First-principles data

* Rh$_{65}$Ti$_{35}$ as a non-crystalline solid, melt-quenched: GGA-PBEsol (remark: one sample is partly crystalline; a learned potential made the glass) characteristic distance from Ti to its nearest Ti neighbour 2.99 Å, typical nearest-neighbour distance from Ti to Rh 2.45 Å, characteristic distance from Rh to its nearest Rh neighbour 2.63 Å
* otherwise H-passivated 4H-SiC(0001) surface with bilayer-high steps, reaction GeH4(g) → GeH3* + H* (dissociative adsorption) at two neighbouring atoms of a step's edge (bare C and bare C), 2.62 nm² cell: r2SCAN+rVV10 (remark: not checked against measurements) E$_{ads}$ before reaction (negative = bound) -0.22 eV, reaction energy from separated reactants to product -3.59 eV
* a shorted capacitor of polar (Pca21) Hf0.5Zr0.5O2 (001) between Ti-ended TiN(111) electrodes, 8 cation planes thick, ordered alloy, rock-salt TiN strained to fit the film, single domain, polarization counted from cubic fluorite, with Si in place of all the outermost cations at its top interface, polarized toward the top interface, at the interface that the polarization points away from: r2SCAN+rVV10 (remark: not checked against measurements; an interface reacted) number of contacts per unit area between film Hf and electrode Ti atoms 12.6 per nm², shortest distance from a film hafnium atom to an electrode titanium atom 2.94 Å, mean contact distance d(Hf_film–Ti_electrode) 3.40 Å
* a 6-atom Bi cluster on bare RuO2(110), lowest form found, unreacted with the surface: RPBE (remark: the same calculation in r2SCAN+rVV10 missed its lab check; a larger cell may hold a lower, longer shape; the slab's magnetism may be an artefact) energy released per atom when isolated adatoms aggregate into the cluster (positive if exothermic) 0.50 eV, energy to remove one atom from the cluster as an isolated adatom 0.41 eV, E$_{bind}$ per atom, free-atom reference (positive = stable) 2.20 eV, ΔE of fission into supported clusters of size 4 and 2 -0.23 eV, ΔE of fission into supported clusters of size 3 and 3 0.02 eV
* amorphous In-Ga-Zn-O (In:Ga:Zn = 1:4:1), O atom (bonded to 3 Ga; 3.52 Å from the defect) at an O vacancy holding one H (charge -1; as H on metal; the missing O was bonded to 2 Ga and 1 Zn; nearest metals Ga at 1.3 Å, Ga at 1.7 Å, Zn at 2.1 Å, Ga at 3.0 Å and Ga at 3.5 Å): r²SCAN (remark: not checked against measurements; a learned potential made the glass; metals trap two of the electrons, and in HSE06 such forms are almost never as stable as charge +1; without the cell's charged background, about 0.2 eV higher per unit of positive charge; with the core hole its sign may differ) initial-state ΔBE(O 1s) vs. the O mean in the defect-free film 0.46 eV, initial-state chemical shift of the O 1s XPS binding energy from the same atom's defect-free value 0.00 eV
* amorphous InGaO_x (In/Ga = 1/5), O atom (of a hydroxyl; neighbours Ga at 2.00 Å (which has 5 O), In at 2.23 Å (6 O), Ga at 2.26 Å (6 O); H at 0.981 Å; 0.98 Å from the defect) at interstitial H (charge +1; as a hydroxyl; nearest metals Ga at 2.4 Å, Ga at 2.6 Å, Ga at 2.7 Å, In at 2.8 Å and In at 2.9 Å): r2SCAN with half a core hole (remark: such values missed their lab check; a learned potential made the glass) O K-edge onset energy relative to that of the same atom in the defect-free cell 1.86 eV, O K-edge XAS spectral centroid relative to that of the same atom in the absence of the defect 1.09 eV
* activated complex through which CH$_{3}$OH oxidatively adds to CoCl$_{2}$ in the gas phase to yield CoH(CH$_{3}$O)Cl$_{2}$, doublet path: ωB97X-D3(BJ) imaginary frequency magnitude 972 cm⁻¹, Hirshfeld charge of the first reactant fragment -0.08 e, net spin population (α − β) on the first reactant moiety 0.96
* wurtzite ZnO in P63mc, Cu on Zn's site next to Mg on Zn's site, charge 0, spin 1/2, about C1 symmetry, nucleus: O with 3 Zn at 1.96 to 1.97 Å and 1 Cu at 1.99 Å, 1.99 Å from the atom with the most spin: PBEsol on HSE06 geometries ¹⁷O isotropic hyperfine coupling constant -5.15 MHz, axial component of the ¹⁷O hyperfine tensor, (A∥ − A$_{iso}$)/2 -9.34 MHz, e²qQ/h for ¹⁷O -1.27 MHz, atomic spin population (Voronoi partitioning) 0.056 electrons
* TiC in Fm-3m, Ge migration by the vacancy mechanism, on C's site, paired with a vacancy of C: r²SCAN (remark: not checked against measurements; activation energies built on it missed their lab check) migration barrier in all three dimensions 2.65 eV, highest transition-state energy among the impurity hops, referenced to the ground-state impurity–vacancy complex 2.14 eV
* formation of Ir(CO)$_{3}$ and CH$_{3}$Cl from IrCl(CO)$_{3}$ and CH$_{3}$ via gas-phase abstraction: r2SCAN-D4//ωB97X-D3(BJ) (remark: the same calculation in ωB97M-V missed its lab check on activation energies; strong spin-orbit coupling is left out) activation enthalpy at 298 K relative to the separated reactants on the doublet surface 55.2 kJ/mol
* homogeneous gas-phase protolytic reaction between BCl(CH$_{3}$)$_{2}$ and HCl producing BCl$_{2}$CH$_{3}$ and CH$_{4}$: transition-state theory with Eckart tunneling on ωB97M-V//ωB97X-D3(BJ) (remark: this method missed its lab check on rates) log₁₀[k$_{∞}$(100 °C)/(cm³ molec⁻¹ s⁻¹)] -28.9, log₁₀[k$_{∞}$(200 °C)/(cm³ molec⁻¹ s⁻¹)] -25.7, log₁₀[k$_{∞}$(300 °C)/(cm³ molec⁻¹ s⁻¹)] -23.5, log₁₀[k$_{∞}$(400 °C)/(cm³ molec⁻¹ s⁻¹)] -21.9
* zinc-blende InP in F-43m, Mn on In's site, charge -1, spin 5/2, about Td symmetry, nucleus: P with 4 In at 2.55 to 2.57 Å, 4.89 Å from the atom with the most spin, mean of 12 alike: HSE (remark: the isotropic part lacks core polarization) ³¹P Fermi contact hyperfine constant 0.53 MHz, anisotropic part of the ³¹P hyperfine tensor, (A∥ − a$_{iso}$)/2 0.25 MHz
* reaction Ru(C2H5)(Cp)* → Ru(Cp)* + C2H5* on Ru(10-11): rev-vdW-DF2 (remark: this method missed its lab check; an adsorbate's ring lies on the surface, and has nearly left its metal; the barrier may be too low, as DFT didn't follow the whole path; the barrier may be far too high, as the path may not begin at the reactant's lowest pose) activation energy (E$_{a}$) relative to the adsorbed reactant state 0.57 eV
* monoclinic HfO$_{2}$ in P2$_{1}$/c, $\mathrm{La_{Hf}}$–$\mathrm{Sn_{Hf}}$ complex, charge 0, spin 1/2, about C1 symmetry, nucleus: O with 3 Hf at 2.05 to 2.12 Å, 2.7 Å from the atom with the most spin: HSE ¹⁷O isotropic hyperfine coupling constant -5.42 MHz, axial component of the ¹⁷O hyperfine tensor, (A∥ − A$_{iso}$)/2 -4.50 MHz, e²qQ/h for ¹⁷O 0.72 MHz, η$_{Q}$ 0.87, atomic spin population (Voronoi partitioning) 0.025 electrons, net s-electron spin within the atom's projector augmented-wave sphere 0.001 electrons
* amorphous In-Ga-Zn oxide (In:Ga:Zn = 1:2:1), O atom (bonded to 2 Ga and 1 Zn; 1.91 Å from the defect) at interstitial H (charge -1; as a hydroxyl; nearest metals Zn at 2.3 Å, Zn at 2.4 Å, Ga at 2.6 Å, Zn at 2.8 Å and Ga at 3.1 Å): r²SCAN (remark: such values missed their lab check; a learned potential made the glass; metals trap two of the electrons, and in HSE06 such forms are almost never as stable as charge +1) ¹⁷O C_Q -3.97 MHz, asymmetry parameter η of the electric field gradient tensor 0.73
* HCHO adsorbed on N(CH$_{3}$)$_{2}$-precovered Mo(110) with 4.5 N(CH$_{3}$)$_{2}$ per nm², 1.12 nm² cell: rev-vdW-DF2 (remark: the layer rearranges into a higher form than its reference, and a lower one may exist) shortest interfacial C–Mo bond, adsorbate C to surface Mo 2.18 Å, shortest interfacial O–Mo bond, adsorbate O to surface Mo 2.12 Å, d_C–H of the adsorbed species 1.10 Å, d_C–O of the adsorbed species 1.44 Å
* Cu in Fm-3m, Mn-S pair (Mn on Cu's site and S on Cu's site), 108-site supercell: r²SCAN (remark: not checked against measurements; only an order of magnitude, with no vibrational entropy) base-10 logarithm of the mass-action constant for pair formation at 100 °C (dilute solution, concentrations per host atom) 2.6, base-10 logarithm of the mass-action constant for pair formation at 400 °C (dilute solution, concentrations per host atom) 2.0
* O$_{3}$* → O$_{2}$* + O* on Rh(211) precovered with 2.8 CH$_{2}$CHCH$_{2}$/nm², 1.07 nm² cell: r2SCAN+rVV10//rev-vdW-DF2 (remark: the same calculation in rev-vdW-DF2 missed its lab check on clean surfaces' barriers; an adsorbed state may be short-lived; it may split as it lands; the layer rearranges into a higher form than its reference, and a lower one may exist; no saddle, as the path falls straight to the products; the slab's lower magnetic state isn't used; the top lies below the separated reactants or products) top of the proposed energy profile, referenced to the adsorbed reactant -0.04 eV
* diffusion of the pair of substitutional Ru and a vacancy on Al sites along the Σ5 (310)[001] symmetric tilt grain boundary in CsCl-type RhAl: r²SCAN (remark: not checked against measurements; not relaxed in its magnetic state) migration energy barrier in the [001] direction 0.76 eV
* anatase cell of 16 TiO$_{2}$ units with scandium replacing 1 of the titanium atoms and 1 Li in the interstices, lowest arrangement found, stress-free: HSE06 on r2SCAN+rVV10 geometries (remark: the same calculation in r2SCAN+rVV10 missed its lab check; the rutile cell can't hold a distortion that may lower it; these methods wrongly put other TiO2 phases below rutile) energy relative to rutile -107.4 meV per formula unit
* amorphous InGaO_x (In/Ga = 3/1), O atom (neighbours In at 2.08 Å (which has 5 O), In at 2.12 Å (5 O), In at 2.12 Å (5 O); 2.68 Å from the defect) at an O vacancy (charge +2; the missing O was bonded to 3 In; nearest metals In at 2.4 Å, In at 2.6 Å, In at 2.8 Å, In at 2.8 Å and Ga at 2.9 Å): r2SCAN with half a core hole (remark: such values missed their lab check; a learned potential made the glass) O K-edge onset energy relative to that of the same atom in the defect-free cell -0.49 eV, O K-edge XAS spectral centroid relative to that of the same atom in the absence of the defect -0.25 eV
* H-saturated Si(001)-(2×1) with in-plane strain ε$_{xx}$ = ε$_{yy}$ = −3.0%, neutral S atom on Si's site, 2.22 nm² cell: rev-vdW-DF2//r2SCAN+rVV10 (remark: r2SCAN+rVV10 missed its lab check; a carrier lies partly on the slab's underside; includes a rearrangement of the surface) segregation energy from the ninth atomic layer to the top atomic layer (negative if favourable) -0.46 eV, segregation energy from the ninth atomic layer to the second atomic layer, negative if favorable -0.31 eV, segregation energy from the ninth atomic layer to the third atomic layer (under a dimer row), negative if favorable -0.43 eV
* *CH$_{3}$NCH → *CH$_{3}$N + *CH on the Al-terminated (10-11) facet of Ni$_{2}$Al$_{3}$: harmonic transition-state theory on optB88-vdW//rev-vdW-DF2 (remark: the same calculation in rev-vdW-DF2 missed its lab check on barriers) 200 °C forward rate constant, log10(k/s⁻¹) -1.3, 300 °C forward rate constant, log10(k/s⁻¹) 1.4, 400 °C forward rate constant, log10(k/s⁻¹) 3.3, log10 of the reverse rate constant in s⁻¹ at 300 °C, per site at unit coverages -9.7
* glassy Ga$_{2}$O$_{3}$, Ga atom (bonded to 3 O; to 4 O without the defect; 2.56 Å from the defect) at an O vacancy (charge +2; the missing O was bonded to 3 Ga; nearest metals Ga at 2.4 Å, Ga at 2.5 Å, Ga at 2.7 Å, Ga at 3.1 Å and Ga at 3.7 Å): r²SCAN (remark: not checked against measurements; a learned potential made the glass; includes a lasting rearrangement of the glass; without the cell's charged background, about 0.2 eV higher per unit of positive charge; with the core hole its sign may differ) initial-state ΔBE(Ga 1s) vs. the Ga mean in the defect-free film 0.82 eV, initial-state chemical shift of the Ga 1s XPS binding energy from the same atom's defect-free value 0.65 eV
* monoclinic ZrO$_{2}$, $\mathrm{Ca_{Zr}}$–$\mathrm{H_{i}}$ complex, charge 0, spin 1/2, about C1 symmetry, nucleus: Zr with 7 O at 2.05 to 2.32 Å, 2.14 Å from the atom with the most spin: DD-PBE0 on HSE06 geometries (remark: this charge is never the stable one) quadrupole interaction constant eQV_zz/h for zirconium-91 24.5 MHz, atomic spin population (Voronoi partitioning) -0.007 electrons
* aqueous cleavage of the Si-Cl bond of Si(OSiH3)3-Cl (a cluster model of SiO2 with leftover Cl) by F⁻, 3 further explicit waters, etchant at 1 mol/L, associative path: ωB97M-V/SMD//B3LYP-D4 (remark: this method missed its lab check) gas-phase electronic energy component of the Gibbs free energy of activation at 25 °C -123.2 kJ/mol, implicit solvation term in ΔG‡ (25 °C) 72.5 kJ/mol, ZPE contribution to ΔG‡ at 25 °C 16.5 kJ/mol, thermal enthalpy component of the free energy barrier at 25 °C -6.5 kJ/mol, -TΔS term in the Gibbs free energy barrier at 25 °C 76.7 kJ/mol
* BaSnO$_{3}$ in Pm-3m, decohesion between adjacent (110) planes, cubic perovskite structure, a cut that shares one atomic plane's atoms between the two sides, with O outermost on both sides: r²SCAN (remark: not checked against measurements; may depend on the slab's thickness) ideal work of separation to form two surfaces relaxed with (1×1) periodicity 2.88 J m-2
* Ge(111) with 100% of its topmost atoms present as Ge–H (one H each), band of the antisymmetric C-H stretch of CH3 bonded to N (the higher in wavenumber of 2 such; 3 modes per cell) at the reacting site after the step Ge-H* + Hf(NMe2)4 → Ge-Hf(NMe2)3* + HNMe2, 1.2 nm² cell: GGA-PBEsol (remark: not checked against measurements; the product may have lower forms) I$_{IR}$ per cell (E ⊥ surface) 0.7 km/mol
* amorphous InGaO_x (In/Ga = 1/1), In atom (bonded to 4 O; 3.42 Å from the defect) at an O vacancy holding one H (charge +1; as H on metal; the missing O was bonded to 1 In and 2 Ga; nearest metals Ga at 1.9 Å, In at 2.3 Å, Ga at 2.8 Å, In at 3.5 Å and In at 3.6 Å): r²SCAN (remark: such values missed their lab check, which had only other elements; a learned potential made the glass) C_Q(¹¹⁵In) 348 MHz, asymmetry parameter η of the electric field gradient tensor 0.63
* nitrided SiO2 on 4H-SiC(11-20), C atom (bonded to 4 Si at 1.86 to 1.89 Å; 2.2 Å from the defect's centre; 6.8 Å into the 4H-SiC from the interface) at interstitial H (charge -1; 6.8 Å into the 4H-SiC from the interface) in a stack: PBEsol ΔSCF on HSE06 geometries (remark: atoms' shifts narrowly missed their lab check; one small model of the interface) XPS binding-energy shift of C 1s from the same atom's defect-free value -0.59 eV, C 1s binding-energy shift excluding final-state screening, vs. the same atom with no defect -0.57 eV, final-state term of ΔE$_{B}$(C 1s) relative to the same atom in the defect-free model -0.02 eV
* amorphous In-Ga-Zn-O (In:Ga:Zn = 5:1:3), Zn atom (bonded to 4 O at 1.90 to 2.10 Å), defect-free, quenched sample 6: LAK on r2SCAN geometries (remark: such values missed their lab check; a learned potential made the glass) ⁶⁷Zn quadrupole coupling constant (C_Q) -28.4 MHz
* p(2×2)-O/Ir(111) (0.25 ML, fcc hollow), O atom (bonded to C; one of 2 alike) of intact adsorbed Co(CO)3(NO), coverage 0.98 per nm²: RPBE ΔSCF on r2SCAN+rVV10 geometries (remark: its lab check passed, but had no case like this; partly dissociated, with a bond stretched by over 18%; at best metastable, as a reacted form is lower) O 1s core-level binding energy relative to E$_{F}$ (calibrated against one experimental peak) 532.46 eV